Computed values

Sc impurity at the Σ5 (210)[001] symmetric tilt grain boundary in face-centered cubic Cu, most compressed Cu substitutional site, solute coverage 1/0.86 nm⁻² by DFT (r2SCAN) (remark: this method missed its lab check) -> solute segregation energy, referenced to a substitutional site in bulk Cu (negative values favour segregation) 0.05 eV